Formula  Space group  Case  Theory  Remark  Result
zinc-blende BN  #216  B-vacancy-assisted migration of B-site Zn, 4- charge state  HSE06  The guest and the vacancy have formal charges of one sign, so they may repel, and be kept together only by the definition  migration barrier (in all three dimensions) 3.29 eV; top of the highest hop in which the guest moves 1.38 eV
Co2Y5O12  #1  (010) surface plane, 2 Y termination above 4 O, from the bulk band edges  HSE06  -  electron affinity 2.85 eV
PbVO3Cl  Pnma  -  r2SCAN+rVV10  -  energy above hull 0.0 meV/atom; cohesive energy 5.12 eV/atom; density 6.08 g/cm³; formation energy with spin-orbit coupling -2.080 eV/atom
AgBiS2  R-3m  Bi on Ag's site, in the growth that favours it most  r2SCAN with HSE06 band edges  further charges may be stable  formation energy with Fermi level at valence band top (charge +2) -0.73 eV; formation energy with Fermi level at valence band top (charge +1) 0.37 eV; formation energy with Fermi level at valence band top (charge 0) 1.47 eV
Ti2PbO6  #12  (001) surface plane, O termination above Ti, from the bulk band edges  r2SCAN  -  electron affinity 6.09 eV
La4O4Se3  #38  neutral Se-site vacancy (VSe), site 4c at 0.35 0 0.36, Se-rich  r2SCAN  -  unrelaxed formation energy 1.69 eV; change of net moment 0.0 μB
IrCa2O4  #65  -  r2SCAN  -  nearest neighbours (Ir–O) 2.04 Å; nearest neighbours (Ca–O) 2.32 Å
2H delafossite AlAgO2  -  Sr substitutional on Ag (SrAg)  r2SCAN with HSE06 band edges  further charges may be stable  transition level above valence band (+1/0) 2.77 eV; transition level below conduction band (+1/0) 0.07 eV
Mg4CdS5  I-4m2  -  r2SCAN with HSE06 band edges  -  p type limit above valence band 0.35 eV; n type limit below conduction band -0.09 eV
β-LiAsSe2  -  Li-on-As antisite defect (LiAs), in the growth that favours it most  r2SCAN with HSE06 band edges  further charges may be stable  formation energy with Fermi level in mid gap 0.90 eV
La3Nb0.7Sb0.3O7  Cmcm  random alloy  r2SCAN  The cell didn't keep the structure that is given, since the atoms of one kind of site moved 0.17 Å together, so its values are those of a distorted form  mean lengths of the given structures bonds (Nb–O) 2.00 Å; mean lengths of the given structures bonds (Sb–O) 2.00 Å
Sn4CaSe5  #71  Ca vacancy hopping, ion charge: 2, path: the easiest  r2SCAN+rVV10 on a learned potential's paths  -  migration barrier 1.20 eV
Mn(OH)Cl  Pnma  (101) surface, ending in Cl over Cl  r2SCAN+U+rVV10  -  surface energy 0.52 J/m²
chalcopyrite Ga0.5Al0.5N  -  Al self-interstitial (Al_i)  r2SCAN with HSE06 band edges  further charges may be stable  unpaired electrons (charge +3) 0.00; unpaired electrons (charge +2) 1
CdCa9O10  #12  F substitutional on O (FO), site 8j at 0.25 0.1 0.25  r2SCAN with HSE06 band edges  -  unpaired electrons (charge +1) 0.00; unpaired electrons (charge 0) 1; unpaired electrons (charge -1) 0.00
NbLaCa2O6  #146  Ca-on-La antisite defect (CaLa)  HSE06  -  transition level above valence band (+1/-1) 1.01 eV; transition level below conduction band (+1/-1) 4.32 eV